DFT results

Crystal & Symmetry & Theory & Result \\
\hline
γ-SeO2 & Pmc21 & r²SCAN and r²SCAN+rVV10 & largest Pockels coefficient 11.4 pm/V; largest n3r 88.4 pm/V; largest n3r over the permittivity along the field 9.62 pm/V \\
BeSnAsP & No. 9 & r²SCAN & largest Pockels coefficient 1.35 pm/V; largest n3r 48.3 pm/V; largest n3r over the permittivity along the field 3.86 pm/V \\
CaSi$_{7}$N$_{10}$ & No. 7 & r²SCAN & largest Pockels coefficient 4.61 pm/V; largest n3r 35.7 pm/V; largest n3r over the permittivity along the field 1.73 pm/V \\
smirnite (Bi$_{2}$O$_{2}$(TeO$_{3}$)) & - & r²SCAN and r²SCAN+rVV10 & largest Pockels coefficient 2.91 pm/V; largest n3r 32.7 pm/V; largest n3r over the permittivity along the field 1.36 pm/V \\
SbPS & P1 & r²SCAN and r²SCAN+rVV10 & largest Pockels coefficient 7.40 pm/V; largest n3r 212 pm/V; largest n3r over the permittivity along the field 19.8 pm/V \\
LiZnP & F-43m & r²SCAN & largest Pockels coefficient 4.35 pm/V; largest n3r 113 pm/V; largest n3r over the permittivity along the field 7.98 pm/V; refractive index 2.961 \\
Lu$_{3}$TaO$_{7}$ & No. 20 & r²SCAN & largest Pockels coefficient 0.77 pm/V; largest n3r 6.74 pm/V; largest n3r over the permittivity along the field 0.32 pm/V \\
Ag$_{2}$SiSe$_{3}$ & No. 9 & r²SCAN and r²SCAN+rVV10 & largest Pockels coefficient 5.62 pm/V; largest n3r 98.0 pm/V; largest n3r over the permittivity along the field 10.7 pm/V \\